Within DFT-r2SCAN, Sc deposited on ZnSe (110) is found to have an interface energy of -3.01 J m-2.

Within r2SCAN+rVV10 with HSE06 band edges, P63mc BeO(0001)A on Pnma LaCrO3(110) is found to have a barrier height for holes going from BeO to LaCrO3 of -4.65 eV and a barrier height for electrons going from LaCrO3 to BeO of 0.54 eV.

Within r2SCAN with HSE06 band edges, FeGe on diamond(001) (remark: this method failed its lab check) is found to have a Schottky barrier height for electrons of 4.43 eV and a Schottky barrier height for holes of 0.86 eV.

Within r2SCAN with HSE06 band edges, YB12 deposited on ZnO (10-10) (remark: this method failed its lab check) is found to have a Schottky barrier height for electrons of -0.29 eV and a Schottky barrier height for holes of 2.79 eV.

Within a dielectric-dependent hybrid + spin-orbit coupling, a β-AlInxGa1−xO3 (x = 0.5)/β-(AlxGa1−x)2O3 (x = 0.375) heterostructure, (001) orientation, at the in-plane lattice constant of β-Ga2O3 is found to have a barrier height for electrons going from β-AlIn0.5Ga0.5O3 to β-Al0.75Ga1.25O3 of 0.455 eV, a calculated energy gap of β-AlIn0.5Ga0.5O3 of 5.142 eV and a calculated energy gap of β-Al0.75Ga1.25O3 of 5.714 eV.

Within DFT-r2SCAN, amorphous Mg0.7Al0.3O1.15 on GaSb (remark: a learned potential made the glass; this method failed its lab check) is found to have a mass density of the insulator of 2.891 g/cc and an ε_∞ of the gate dielectric of 2.761.

WIr3 on ZnSe(001) was studied in DFT-r2SCAN, where its interface energy equals 1.83 J m-2.

Bi in place of Si at the interface of PtSi(110) on Si(111) (1.3×10¹⁴ per cm²) was studied in DFT-r2SCAN (remark: an idealized interface; this method failed its lab check), where its n-type Schottky barrier Φ_Bn equals 0.36 eV and its hole Schottky barrier height equals 0.41 eV.